First-principles data

Within PBEsol on HSE06 geometries, a Ga dangling bond (backed by two As and one O) (charge +1; 0.9 Å into the GaAs from the interface; nearest its centre are Ga at 0.0 Å, O at 1.8 Å and As at 2.4 Å) in a stack of Al₂O₃/Ga-terminated GaAs(001) (remark: atoms' shifts narrowly missed their lab check; one small model of the interface) is found to have an initial-state Ga 2p binding-energy shift caused by the defect (one atom 0.0 Å from the defect's centre) of 1.15 eV, an initial-state O 1s binding-energy shift caused by the defect (one atom 1.8 Å from the defect's centre) of 0.72 eV, an initial-state As 3d binding-energy shift caused by the defect (mean over 2 atoms 2.4 Å from the defect's centre) of 0.55 eV, an initial-state Ga 2p binding-energy shift caused by the defect (one atom 3.2 Å from the defect's centre) of 0.40 eV, an initial-state Al 2p binding-energy shift caused by the defect (one atom 3.3 Å from the defect's centre) of 0.37 eV and an initial-state Ga 2p binding-energy shift caused by the defect (one atom 3.5 Å from the defect's centre) of 0.33 eV.